NH<sub>2</sub>(ads) on CO-precovered Mo(321) with a CO areal density of 9.0 × 10^14 cm⁻², in-plane cell area 1.11 nm² by rev-vdW-DF2 (remark: the layer rearranges into a lower form than its reference; the layer has a lower arrangement that the search missed; the search may have missed a lower arrangement of the layer) → d<sub>min</sub>(N–Mo), adsorbate N to surface Mo 2.11 Å, longest nitrogen-hydrogen bond length in the adsorbate 1.03 Å